{"compound": "delafossite ScCuO₂", "space_group": "R3̄m", "system": "(112̄0) facet, 8.0 Å thick film", "method": "r2SCAN meta-GGA", "γ_surf [J/m^2]": 1.2}
{"compound": "tetragonal Co₂AlGe", "space_group": "P4/mmm", "system": "Si substitutional on Ge, 1 of 8 replaced", "method": "r2SCAN+rVV10", "average DOS within approximately ±0.4 eV of the Fermi level [states/eV per atom]": 0.476}
{"compound": "TaMnGe", "space_group": "P-62m", "system": "(10-10) surface, 11.1 Å film", "method": "HSE06 hybrid DFT", "theoretical electronic band gap [eV]": 0.0}
{"compound": "orthorhombic AgCu₂Al", "space_group": "Pmmn", "system": "(100) facet, 4.3 Å thick film", "method": "r2SCAN+rVV10", "work function Φ [eV]": 4.5}
{"compound": "kagome-staircase nickel orthovanadate", "system": "Ga substitutional on vanadium, 1 of 4 replaced", "method": "vdW-DF-cx", "net magnetic moment of the simulation cell (spin only) [Bohr magnetons]": 10, "maximum site-projected spin moment [Bohr magnetons]": 1.456}
{"compound": "CsHIF7", "space_group": "P-1", "system": "(010) surface, 15.5 Å film", "method": "HSE06 hybrid DFT", "theoretical minimum direct energy gap [eV]": 6.540}
{"compound": "Rb4Mg2IClBr6", "space_group": "C2/m", "method": "r2SCAN meta-GGA", "mixing energy relative to Rb₂MgClBr₃ and Rb₂MgIBr₃ in the Immm structure [meV atom⁻¹]": 0.439}
{"compound": "trigonal TlCoBiCl₆", "space_group": "P312", "system": "(112̄0) facet, 6.7 Å thick film", "method": "PBEsol+DMFT", "largest paramagnetic-state d-shell local moment at long times [Bohr magnetons]": 2.882, "maximum instantaneous local moment of a d shell [Bohr magnetons]": 2.903}
{"compound": "orthorhombic In₃Al₂N₂P₃", "space_group": "Imm2", "system": "(010) facet, 7.7 Å thick film", "method": "WC", "CBM depth below vacuum [eV]": 4.2}
{"compound": "Au₃In₅Sn", "system": "thin film exposing the (010) face, slab thickness ca. 14 Å, Miller indices {110} in the underlying cubic lattice, Sb substitution at the outermost In positions", "method": "DFT-LDA", "theoretical electronic band gap [eV]": 0.0}
{"compound": "Pd₂Au₅Ag₂", "system": "thin film exposing the (001) face, ≈8-Å-thick layer with the outermost Au substituted by Hg, indices in the ordered crystal's lattice basis", "method": "r2SCAN meta-GGA", "work function Φ [eV]": 4.4}
{"compound": "FeAlF6", "space_group": "P-31c", "system": "neutral Fe vacancy, 48-atom cell", "method": "DFT (PBEsol)", "remark": "doubtful: this method may have relaxed the cell to another structure than the given one", "theoretical width of the largest electronic gap close to EF [eV]": 0.955, "theoretical ε(lowest unoccupied) − ε(highest occupied) [eV]": 0.000}